Calculations on Cmce Ba2PdF6(100) on F-43m SiC(100) with r2SCAN+rVV10 yield a shortest distance across of 1.79 Å and an interface dipole of -1.94 eV.
Calculations on a film of fcc Au(100) on tetragonal LaOBr(001) with r2SCAN+rVV10 with HSE06 band edges (remark: this method failed a lab check: a barrier's change between two metals on one substrate) yield an electron barrier of 1.76 eV and a hole barrier of 3.26 eV.
With r2SCAN+rVV10 with HSE06 band edges, we obtain for 1L-MoSeTe/1L-PdS2 (remark: this method failed a lab check: barrier for holes) a hole barrier from the lower sheet into the upper of -1.16 eV.
With r2SCAN+rVV10 with HSE06 band edges, we obtain for cubic Lu2O3(100) with a hexagonal CdSe(11-20) overlayer a valence offset (film less substrate) of 1.24 eV and a conduction offset (film less substrate) of -3.02 eV.
Calculations on the interface between In(101) and BeO(10−10) (wurtzite structure) with r2SCAN+rVV10 with HSE06 band edges yield an electron barrier of 5.03 eV.
Calculations on cubic YN(100)/TiO2(100) (P4_2/mnm) with r2SCAN+rVV10 yield a work of separation of 0.748 J/m², a shortest distance across of 2.36 Å and an interface dipole of -1.96 eV.
With r2SCAN+rVV10 with HSE06 band edges, we obtain for 1L-HfSe2/1L-W0.5Mo0.5S2 an electron barrier from the lower sheet into the upper of -0.738 eV.
With r2SCAN+rVV10 with HSE06 band edges, we obtain for Pnma Ca2Si(100) on I-42d CuBS2(103) a valence offset (film less substrate) of 1.92 eV and a conduction offset (film less substrate) of -0.143 eV.
Calculations on InAs/GaSb on GaSb(110) with HSE06 + SOC yield an electron barrier from the first layer into the second of 0.931 eV, a hole barrier from the first layer into the second of -0.591 eV, a calculated first layer's gap of 0.253 eV and a calculated second layer's gap of 0.593 eV. In the lab, the interface of GaSb with InAs shows a conduction band offset of 0.92 eV (in size) and a valence band offset of 0.51 eV (GaSb's edge is the higher, 300 K, from measured broken-gap overlap plus InAs gap).
With r2SCAN+rVV10, we obtain for fcc Pt(111)/cubic Fe4N(111) a work of separation of 5.29 J/m², a shortest distance across of 2.58 Å and a contact potential of 0.987 eV.
With DFT-r2SCAN, we obtain for Ba2CuO2Se [C2/m] a volume of 26 Å³ per atom.
With r2SCAN+rVV10, we obtain for orthorhombic Ag3Sn(001)/trirutile ZnSb2O6(100) a shortest distance across of 2.09 Å and an interface dipole of -1.95 eV.
With r2SCAN+rVV10 with HSE06 band edges, we obtain for Im-3m Na(100) on Fm-3m KF(100) (remark: this method failed a lab check: a barrier's change between two metals on one substrate) an electron barrier of 1.11 eV and a hole barrier of 7.29 eV.
With HSE06 + SOC, we obtain for the GaSb0.5As0.5/Al0.8125Ga0.1875As0.8125Sb0.1875 interface, strained to InP (001) an electron barrier from the first layer into the second of 0.244 eV, a hole barrier from the first layer into the second of 0.548 eV, a calculated first layer's gap of 0.741 eV and a calculated second layer's gap of 1.53 eV.
With r2SCAN+rVV10 with HSE06 band edges, we obtain for tetragonal CuGaSe2(110) with a cubic Si(110) overlayer a valence offset (film less substrate) of 0.191 eV and a conduction offset (film less substrate) of -0.0574 eV.
With r2SCAN+rVV10 with HSE06 band edges, we obtain for rhombohedral CuInO2(01-12) with a 4H-CdBr2(0001) [4H polytype] overlayer a valence offset (film less substrate) of -2.57 eV and a conduction offset (film less substrate) of -0.372 eV.
With HSE06 + SOC, we obtain for the Ge0.5625Si0.4375/Ge0.09375Si0.90625 interface, strained to Si0.5Ge0.5 (001) an electron barrier from the first layer into the second of -0.430 eV, a hole barrier from the first layer into the second of 0.284 eV, a calculated first layer's gap of 0.966 eV and a calculated second layer's gap of 0.819 eV.
With r2SCAN+rVV10 with HSE06 band edges, we obtain for BiOCl on BiOBr (remark: this method failed a lab check: barrier for holes) a hole barrier from the lower sheet into the upper of 0.370 eV.
Calculations on rhombohedral Bi2Te2Se(0001)/trigonal Si3N4(10-10) with r2SCAN+rVV10 yield a work of separation of 0.736 J/m², a shortest distance across of 2.17 Å and an interface dipole of -0.178 eV.
Calculations on trigonal BaMg2Sb2(0001)/hexagonal MoTe2(0001) with r2SCAN+rVV10 yield a work of separation of 0.380 J/m², a shortest distance across of 3.16 Å and an interface dipole of -0.103 eV.
Calculations on the In0.1875Al0.25Ga0.5625N/GaN interface, strained to GaN (0001) with HSE06 + SOC yield an electron barrier from the first layer into the second of 0.218 eV, a calculated first layer's gap of 3.03 eV and a calculated second layer's gap of 3.22 eV.
With r2SCAN+rVV10, we obtain for monolayer Sb2Te3 on Fe(110) (remark: the sheet didn't stay whole) a unrelaxed work of separation of 1.65 J/m², a spacing of 2.28 Å, a work function of the contact of 5.03 eV and a change of vacuum level on adding the sheet of -0.701 eV.
Calculations on Fddd TiGe2(010) on Pnma Ca2Ge(100) with r2SCAN+rVV10 (remark: this method failed a lab check: work of separation) yield a work of separation of 1.55 J/m².
With r2SCAN+rVV10, we obtain for tetragonal Ba2OTe(001)/orthorhombic AlInN2(100) [wurtzite (11-20)] a work of separation of 0.625 J/m², a shortest distance across of 2.80 Å and an interface dipole of -1.13 eV.